Simulation summary

1. La$_{6}$SbAs$_{5}$ [C2/m]: r²SCAN+rVV10 number of 5d electrons per lanthanum atom in filled states 1.9, number of 4f electrons per lanthanum atom in filled states 0.2, barycentre of the filled part of the La 4f band referenced to the Fermi energy -1.17 eV, number of 5s electrons per antimony atom in filled states 1.5, barycentre of the filled part of the Sb 5s band referenced to the Fermi energy -8.27 eV, number of 5p electrons per antimony atom in filled states 3.8
2. CaBi$_{2}$ZrO$_{6}$ [R3]: r²SCAN number of 2p electrons per oxygen atom in filled states 5.0, occupied O 2p band center relative to the valence band maximum -2.17 eV
3. LaPuN2I [P21/m]: r²SCAN number of 5d electrons per lanthanum atom in filled states 1.5, occupied La 5d band center relative to the valence band maximum -2.79 eV, number of 4f electrons per lanthanum atom in filled states 0.2, occupied La 4f band center relative to the valence band maximum -1.97 eV, number of 6d electrons per plutonium atom in filled states 1.8, occupied Pu 6d band center relative to the valence band maximum -3.09 eV
4. Sr$_{2}$RhSi$_{3}$ [Fmmm]: r²SCAN number of 4d electrons per rhodium atom in filled states 8.6, barycentre of the filled part of the Rh 4d band referenced to the Fermi energy -2.23 eV, number of 3p electrons per silicon atom in filled states 3.2, barycentre of the filled part of the Si 3p band referenced to the Fermi energy -2.68 eV
5. Cs$_{2}$VH$_{4}$F$_{10}$ [P2$_{1}$/c]: r²SCAN+U number of 5p electrons per cesium atom in filled states 6.0, occupied Cs 5p band center relative to the valence band maximum -5.89 eV, number of 3d electrons per vanadium atom in filled states 2.7, occupied V 3d band center relative to the valence band maximum -3.97 eV, number of 1s electrons per hydrogen atom in filled states 0.3, occupied H 1s band center relative to the valence band maximum -7.32 eV
6. PrAuPb [P6$_{3}$/mmc]: r²SCAN number of 6p electrons per lead atom in filled states 3.1, barycentre of the filled part of the Pb 6p band referenced to the Fermi energy -2.46 eV
7. YSc2Ir [Cmcm]: r²SCAN number of 4d electrons per yttrium atom in filled states 2.1, barycentre of the filled part of the Y 4d band referenced to the Fermi energy -1.70 eV, number of 3d electrons per scandium atom in filled states 1.8, barycentre of the filled part of the Sc 3d band referenced to the Fermi energy -1.79 eV, number of 5d electrons per iridium atom in filled states 8.1, barycentre of the filled part of the Ir 5d band referenced to the Fermi energy -3.03 eV
8. BaSr$_{2}$Eu$_{2}$Cl$_{10}$ [I4/mmm]: r²SCAN+rVV10 number of 3p electrons per chlorine atom in filled states 5.6, occupied Cl 3p band center relative to the valence band maximum -5.33 eV
9. Ba$_{2}$NiUS$_{5}$ [Cmc2$_{1}$]: r²SCAN+rVV10 number of 5p electrons per barium atom in filled states 6.0, barycentre of the filled part of the Ba 5p band referenced to the Fermi energy -12.96 eV, number of 3d electrons per nickel atom in filled states 8.5, barycentre of the filled part of the Ni 3d band referenced to the Fermi energy -2.86 eV, number of 6d electrons per uranium atom in filled states 2.5, number of 5f electrons per uranium atom in filled states 2.9
10. GaSBr$_{7}$ [Pc]: r²SCAN+rVV10 number of 4s electrons per gallium atom in filled states 0.9, occupied Ga 4s band center relative to the valence band maximum -7.00 eV, number of 4p electrons per gallium atom in filled states 1.6, number of 3p electrons per sulfur atom in filled states 3.5, number of 4p electrons per bromine atom in filled states 5.2, occupied Br 4p band center relative to the valence band maximum -1.49 eV
11. Y$_{3}$RuGa$_{3}$Si$_{2}$ [P$\bar{6}$2m]: r²SCAN number of 4d electrons per yttrium atom in filled states 2.1, barycentre of the filled part of the Y 4d band referenced to the Fermi energy -2.57 eV, number of 4d electrons per ruthenium atom in filled states 7.4, barycentre of the filled part of the Ru 4d band referenced to the Fermi energy -1.81 eV, number of 4s electrons per gallium atom in filled states 1.0, barycentre of the filled part of the Ga 4s band referenced to the Fermi energy -6.76 eV
12. Sr$_{3}$Au$_{2}$Al$_{3}$ [Cmcm]: r²SCAN number of 5d electrons per gold atom in filled states 9.7, barycentre of the filled part of the Au 5d band referenced to the Fermi energy -5.24 eV, number of 3p electrons per aluminum atom in filled states 2.7, barycentre of the filled part of the Al 3p band referenced to the Fermi energy -2.08 eV
13. C$_{40}$H$_{20}$F$_{8}$N$_{4}$O$_{8}$ [P$\bar{1}$]: r²SCAN+rVV10 number of 2p electrons per carbon atom in filled states 2.5, occupied C 2p band center relative to the valence band maximum -5.31 eV, number of 1s electrons per hydrogen atom in filled states 0.6, occupied H 1s band center relative to the valence band maximum -6.20 eV, number of 2p electrons per oxygen atom in filled states 4.7, occupied O 2p band center relative to the valence band maximum -3.53 eV
14. Zr2Ir5Sn [Pbam]: r²SCAN number of 5p electrons per tin atom in filled states 2.8, barycentre of the filled part of the Sn 5p band referenced to the Fermi energy -4.44 eV
15. Ba$_{2}$Cd(OH)$_{6}$ [P2$_{1}$/c]: r²SCAN number of 5p electrons per barium atom in filled states 5.9, occupied Ba 5p band center relative to the valence band maximum -10.42 eV, number of 4d electrons per cadmium atom in filled states 9.9, occupied Cd 4d band center relative to the valence band maximum -6.03 eV, number of 2p electrons per oxygen atom in filled states 5.2, occupied O 2p band center relative to the valence band maximum -2.23 eV
16. AuScSnTe$_{3}$ [P2$_{1}$/m]: r²SCAN+rVV10 number of 5d electrons per gold atom in filled states 9.7, occupied Au 5d band center relative to the valence band maximum -4.56 eV, number of 3d electrons per scandium atom in filled states 1.8, occupied Sc 3d band center relative to the valence band maximum -2.53 eV, number of 5s electrons per tin atom in filled states 1.9, occupied Sn 5s band center relative to the valence band maximum -6.38 eV